Calculations on an In atom (in C2H6In; bonded to 2 C, and to 2 O of the surface) of the adsorbed product of the step O-H* + InMe3 → O-InMe2* + CH4 on hydroxylated rutile SnO₂(110) with surface densities of 4.7 terminal and 4.7 bridging OH per nm² (coverage = 0.78/nm2) with r2SCAN on r2SCAN+rVV10 geometries (remark: the product may have lower forms) yield an In Bader charge (ground state) of 1.42 e, a q_Bader(In) with the core hole (hole charge included) of 1.82 e and a gain in QTAIM electron population of the adsorbate due to the core hole (exaggerates the charge transfer) of 0.22.
With r2SCAN meta-GGA, we obtain for In on C's site in Ti2AlC (space group P63/mmc) a net Bader charge of indium of -0.91 e, a local magnetic moment on In of 0 μB, a relaxation volume of 23.8 Å3, a closest In-Ti contact of 2.47 Å and a closest In-C contact of 3.09 Å.
Calculations on the complex formed by a P vacancy defect and a N atom occupying a P lattice site in ZB InP (charge -1, atom: In with 1 N at 2.28 Å, 2 P at 2.63 to 2.76 Å and 1 In at 3.10 Å, 2.3 Å from the defect) with r2SCAN meta-GGA yield a net Bader charge on In in the ground state of 0.68 e and an In Bader charge variation ΔQ with respect to the perfect lattice of -0.14 e.
With r2SCAN on r2SCAN+rVV10 geometries, we obtain for an In atom (in C2H6In; bonded to 2 C, and to 2 O of the surface) of the adsorbed product of the step O-H* + InMe3 → O-InMe2* + CH4 on GaAs (110) face with all top gallium sites singly occupied by OH and all top arsenic sites singly occupied by hydrogen (coverage = 0.74/nm2) (remark: the surface is metastable, as it has a lower form; the product may have lower forms) an In Bader charge (ground state) of 1.43 e, a q_Bader(In) with the core hole (hole charge included) of 1.83 e and a gain in QTAIM electron population of the adsorbate due to the core hole (exaggerates the charge transfer) of 0.24.
Calculations on the complex formed by a S atom occupying an O lattice site and an In atom occupying a Hf lattice site in monoclinic HfO₂ (space group P2₁/c) (charge +1, on the O site with 3 Hf at 2.04 to 2.14 Å, atom: In with 6 O at 2.05 to 2.47 Å and 1 S at 2.42 Å, part of the defect) with r2SCAN meta-GGA yield a net Bader charge on In in the ground state of 1.90 e.